Simulation summary

In₂V₂O₇ (space group Cm, monoclinic), (110)-oriented surface, O termination above O and V, from the bulk band edges by HSE06 -> IP 7.33 eV
C₆H₈CdI₂N₄ (space group C2/c, monoclinic), (100)-oriented surface, H termination above C, from the bulk band edges by HSE06 -> IP 5.19 eV
Mn₃SiO₄F₂ (space group Pnma, orthorhombic), (010)-oriented surface, Mn termination above F, from the bulk band edges by r²SCAN+U -> IP 5.19 eV
C12H8FeN10 (space group C2/m), (20-1) surface, ending in H over H (out of NH), C, C (out of CH), H, half a plane of C, C, H (out of CH), N, N, N (out of NH), 2 C, 2 N and Fe, from the bulk band edges by HSE06 -> IP 3.98 eV
AgAl₅Se₈ (space group P-42m, tetragonal), (100)-oriented surface, a half-occupied layer of AgAl₂ termination above 2 Se, from the bulk band edges by r²SCAN+rVV10 -> IP 6.00 eV
CaCu₂O₄ (space group Pmna, orthorhombic), (001)-oriented surface, a half-occupied layer of O termination above Cu, from the bulk band edges by HSE06 -> IP 8.07 eV
SrCaZnAs₂ (space group Cmc2₁, orthorhombic), (100)-oriented surface, SrCaZnAs₂ termination above SrCaZnAs₂, from the bulk band edges by HSE06 -> IP 4.03 eV
BaCaFeF₇ (space group P2/c, monoclinic), (001)-oriented surface, 3 F termination above Ba, from the bulk band edges by HSE06 -> IP 8.33 eV
Zr₆O₁₁ (space group Pmm2, orthorhombic), (011)-oriented surface, O termination above 2 Zr, from the bulk band edges by r2SCAN -> IP 3.52 eV
NiV₂O₆ (space group C2/c, monoclinic), (11-1)-oriented surface, O termination above V, from the bulk band edges by r²SCAN+U -> IP 8.65 eV
Ba₄P₂O (space group I4/mmm, tetragonal), (101)-oriented surface, BaO termination above Ba, from the bulk band edges by r²SCAN+rVV10 -> IP 2.25 eV
BiTiTaO₆ (space group P-31c, trigonal), (10-10)-oriented surface, Ti (out of TiTa) termination above a half-occupied layer of O, a half-occupied layer of O, Ta (out of TiTa) and Bi₂O₄, from the bulk band edges by r2SCAN -> IP 5.51 eV
Y₆MnSi₂S₁₄ (space group P3, trigonal), (10-10)-oriented surface, a half-occupied layer of Mn termination above S, from the bulk band edges by HSE06 -> IP 5.39 eV
AgPtF₅ (space group C2/c, monoclinic), (010)-oriented surface, 2 F termination above Ag, from the bulk band edges by r2SCAN -> IP 7.18 eV
dittmarite-type KNiPO₄·H₂O, (010)-oriented surface, K termination above O, from the bulk band edges by r²SCAN+U -> IP 4.73 eV
KAu(SO₄)₂ (space group C2/c, monoclinic), (110)-oriented surface, K termination above 2 O, from the bulk band edges by HSE06 -> IP 7.87 eV
BaMg2Ti2O7 (space group Imm2), (010) surface, ending in O over 2 Mg, from the bulk band edges by r2SCAN -> IP 6.07 eV
Ba3Y2WO9 (space group P-3m1), (10-11) surface, ending in Y over 2 O, from the bulk band edges by r2SCAN -> IP 3.86 eV
PbZrO₃ (space group I4/mcm, tetragonal), (001)-oriented surface, PbO termination above ZrO₂, from the bulk band edges by HSE06 -> IP 5.99 eV
BaAu₂O₄ (space group I4₁/a, tetragonal), (001)-oriented surface, a half-occupied layer of O termination above 2 Au, from the bulk band edges by r2SCAN -> IP 6.68 eV
ZnMnSnF₆ (space group P-31c, trigonal), (10-10)-oriented surface, Zn (out of ZnMn) termination above a half-occupied layer of F, a half-occupied layer of F, Mn (out of ZnMn) and Sn₂F₄, from the bulk band edges by r²SCAN+U -> IP 6.20 eV
BiPS₄ (space group Ibca, orthorhombic), (112)-oriented surface, 2 S termination above a half-occupied layer of S and 2 S, from the bulk band edges by HSE06 -> IP 6.88 eV
MnTaO₄ (space group P2/c, monoclinic), (010)-oriented surface, 2 O termination above Mn, from the bulk band edges by r²SCAN+U -> IP 6.30 eV
SrRh₂O₄ (space group Pmmn, orthorhombic), (011)-oriented surface, a half-occupied layer of O termination above Sr, from the bulk band edges by HSE06 -> IP 5.47 eV